DFT results

Within DFT (r2SCAN), Y2ScIn2 (100) (P4/mbm) (15.6 Å film) is found to have a near-Fermi-level density of states (DOS, window half-width ≈ 0.2 eV) of 0.923 states/eV per atom.